DFT results

crystal; symmetry; system; method; remark; result
La2Fe4Ge3Si; #38; double counting: fixed, bands: pbesol, kelvin: 600; PBEsol+DMFT at 600 K with a fixed double counting, paramagnetic; -; "paramagnetic DMFT band gap 0.0 eV; ratio of the DMFT effective mass to the band mass 3.04; γ per formula unit (DMFT) 99.4 mJ/(mol K²); max. long-lived local moment mz (DMFT, PM phase) 1.53 μB; maximum instantaneous local moment along a single axis (DMFT) 2.24 μB"
Ta3Mo3C (tantalum molybdenum carbide); #8; -; r²SCAN; -; "ρ 13.27 g/cm^3; energy above the convex hull of competing phases 63 meV per atom; atomisation energy per atom 7.23 eV per atom; density of states at the Fermi level 0.46 per eV per atom"
BaNi2HfO6 (barium nickel hafnium oxide); #8; -; r2SCAN+U; -; "ρ 7.28 g/cm^3; energy above the convex hull of competing phases 61 meV per atom; density of states at the Fermi level 0.19 per eV per atom"
FeSc2RuTe6 (iron scandium ruthenium telluride); #6; -; r2SCAN+rVV10; the magnetic order is undecided; "maximum local magnetic moment 3.33 μB; spontaneous magnetization 0.01 T; magnitude of the spin polarisation of the Fermi-level density of states 13 %; energy gain of the FM state over the most stable alternative spin configuration -14 meV per magnetic atom"
Mn4Fe3Se8; P-3m1; (01-12) surface; r²SCAN; -; γ_surf 0.52 J/m2
CoNi2; P-3m1; (01-11) surface; r²SCAN; -; work function φ 4.96 eV
Ge5SiO12; #2; -; r²SCAN; -; E_form -1.95 eV per atom
LiTiSCl3; #147; -; rev-vdW-DF2; -; "ρ 2.63 g/cm^3; energy above the convex hull of competing phases 6 meV per atom"